## reaction Rh(acac)(cod)(g) + 67/4 O2(g) → Rh(s) + 13 CO2(g) + 19/2 H2O(g), acac: acetylacetonate, cod: 1,5-cyclooctadiene
r²SCAN+rVV10//rev-vdW-DF2 results
remark: this method missed its lab check, putting depositions too far uphill
ΔE_el for the reaction: -68.15 eV
reaction Gibbs energy at 200 °C with all gaseous species at partial pressures of 1 bar: -70.98 eV
reaction Gibbs energy at 300 °C with all gaseous species at partial pressures of 1 bar: -71.63 eV
reaction Gibbs energy at 400 °C with all gaseous species at partial pressures of 1 bar: -72.29 eV

## reaction Co(acac)2(g) + 2 SiH3N(CH3)2(g) → CoSi2(s) + 2 HN(CH3)2(g) + 2 CH3CCH(g) + 2 HCHO(g) + 2 CO(g) + 3 H2(g), acac: acetylacetonate
rev-vdW-DF2 results
remark: this method missed its lab check, putting depositions too far uphill
ΔE_el for the reaction: 7.21 eV
reaction Gibbs energy at 200 °C with all gaseous species at partial pressures of 1 bar: 0.93 eV
reaction Gibbs energy at 300 °C with all gaseous species at partial pressures of 1 bar: -0.23 eV
reaction Gibbs energy at 400 °C with all gaseous species at partial pressures of 1 bar: -1.39 eV

## reaction Cu(hfac)(cod)(g) + 11/2 O3(g) → Cu(s) + cod(g) + 5/4 CF4(g) + 15/4 CO2(g) + 11/2 O2(g) + HF(g), cod: 1,5-cyclooctadiene, hfac: hexafluoroacetylacetonate
rev-vdW-DF2 results
remark: this method missed its lab check, putting depositions too far uphill
ΔE_el for the reaction: -19.75 eV
reaction Gibbs energy at 200 °C with all gaseous species at partial pressures of 1 bar: -23.99 eV
reaction Gibbs energy at 300 °C with all gaseous species at partial pressures of 1 bar: -24.86 eV
reaction Gibbs energy at 400 °C with all gaseous species at partial pressures of 1 bar: -25.71 eV

## the reaction CoCp(CO)2(g) + 4 O3(g) → Co(s) + 7 CO2(g) + 5/2 H2(g)
rev-vdW-DF2 results
remark: this method missed its lab check, putting depositions too far uphill
ΔE_el for the reaction: -30.22 eV
reaction Gibbs energy at 200 °C with all gaseous species at partial pressures of 1 bar: -32.98 eV
reaction Gibbs energy at 300 °C with all gaseous species at partial pressures of 1 bar: -33.51 eV
reaction Gibbs energy at 400 °C with all gaseous species at partial pressures of 1 bar: -34.04 eV

## reaction MoCp2Cl2(g) + H2O2(g) → Mo(s) + 5/3 CpH(g) + 5/3 CO(g) + 1/6 O2(g) + 2 HCl(g)
r²SCAN+rVV10//rev-vdW-DF2 results
remark: this method missed its lab check, putting depositions too far uphill
ΔE_el for the reaction: 1.43 eV
reaction Gibbs energy at 200 °C with all gaseous species at partial pressures of 1 bar: -1.62 eV
reaction Gibbs energy at 300 °C with all gaseous species at partial pressures of 1 bar: -2.17 eV
reaction Gibbs energy at 400 °C with all gaseous species at partial pressures of 1 bar: -2.71 eV

## reaction Ti(N(CH3)2)3Cp(g) + SiCl4(g) + 8 H2(g) → TiSi(s) + 3 HCN(g) + 8 CH4(g) + 4 HCl(g)
optB88-vdW//rev-vdW-DF2 results
remark: this method missed its lab check, putting depositions too far uphill
ΔE_el for the reaction: 1.91 eV
reaction Gibbs energy at 200 °C with all gaseous species at partial pressures of 1 bar: -1.84 eV
reaction Gibbs energy at 300 °C with all gaseous species at partial pressures of 1 bar: -2.70 eV
reaction Gibbs energy at 400 °C with all gaseous species at partial pressures of 1 bar: -3.52 eV

## reaction Ni(iPr-amd)2(g) + 2 Al(CH3)2Cl(g) + 1/2 H2(g) → NiAl(s) + Al(CH3)Cl2(g) + 2 CH3CH(CH3)NC(CH3)NC(CH3)CH3(g) + 3 CH4(g), iPr-amd: N,N'-diisopropylacetamidinate
optB88-vdW//rev-vdW-DF2 results
remark: this method missed its lab check, putting depositions too far uphill
ΔE_el for the reaction: -2.07 eV
reaction Gibbs energy at 200 °C with all gaseous species at partial pressures of 1 bar: -3.80 eV
reaction Gibbs energy at 300 °C with all gaseous species at partial pressures of 1 bar: -4.14 eV
reaction Gibbs energy at 400 °C with all gaseous species at partial pressures of 1 bar: -4.47 eV

## reaction Ru(hfac)2(CO)2(g) + BH3(g) → Ru(s) + BH2OC(CF3)(CHC(CF3)(O))(g) + Hhfac(g) + 2 CO(g), Hhfac: hexafluoroacetylacetone (enol), hfac: hexafluoroacetylacetonate
RPBE//rev-vdW-DF2 results
remark: this method missed its lab check, putting depositions too far uphill
ΔE_el for the reaction: 0.07 eV
reaction Gibbs energy at 200 °C with all gaseous species at partial pressures of 1 bar: -1.62 eV
reaction Gibbs energy at 300 °C with all gaseous species at partial pressures of 1 bar: -1.97 eV
reaction Gibbs energy at 400 °C with all gaseous species at partial pressures of 1 bar: -2.30 eV